DFT results

MgCdO2 [Pmmn] | RPA@r2SCAN | formation energy: -2.10 eV per atom
NiRhPdGa [No. 216], biaxially strained by +2% in the (001) plane, cell otherwise fixed | TM | density of states within about 0.2 eV of the Fermi level: 1.000 states/eV per atom | mean Fermi velocity: 1.828 10⁵ m/s | spin polarisation near the Fermi level: -76.37 % | largest spin moment on one atom: 0.745 μB
Al7PSb6 [No. 119], +1.5% uniaxial strain parallel to [100] | GGA-PBEsol | energy relative to the unstrained cell: 1.519 meV/atom | uniaxial stress, positive in tension: 1.176 GPa
Y2Mn3RuSi4 [No. 115] | DFT-LDA (remark: doubtful: it includes the strain energy of another functional's geometry) | formation energy: -0.68 eV per atom